Simulation summary

With r²SCAN, we obtain for Co2 Pd1 Pt5 (I4/mmm, #139) (under uniaxial strain of -1.2% in the [001] direction) a mean lateral strain ε_lat of 0.440 %.

With PET-OMat-S+D3(BJ) (machine-learned potential), we obtain for Cl1 Ga1 O1 (P2_1/m, #11) (remark: without LO-TO splitting) a highest phonon wavenumber at q = 0 (without LO–TO splitting) of 647 cm-1.

Calculations on Mg3HfZr2Ir3In3 (Imm2) with HSE06 yield a calculated electronic band gap of 1.14 eV.

Calculations on kesterite Cu2ZnGeTe4 ((001) plane strained biaxially by -1.5%) with MACE-MPA-0 (machine-learned potential) yield a strain-induced change in total energy of 1.983 meV per atom and an average in-plane stress (tensile positive) of -0.748 GPa.

With AM05, we obtain for Ge1 La3 Te2 (P-3m1, #164) a calculated electronic band gap of 0.00 eV.

With PBEsol, we obtain for Au1 K1 Te1 (P6_3/mmc, #194) an incompressibility of 32 GPa.

Calculations on Al1 Bi2 In1 (Pmmn, #59) with HISS (remark: without LO-TO splitting) yield a highest phonon wavenumber at q = 0 (without LO–TO splitting) of 203 cm-1.

Calculations on C1 Ga1 V2 (R-3m, #166) with SG4 yield a DOS within ~0.2 eV of E_F of 0.608 states/eV per atom and a mean carrier speed at the Fermi energy of 3.191 10⁵ m/s.